First-principles data

We ran RPBE on YGa3N4 in Pm and found that its cell volume per atom is 14 Å³/atom.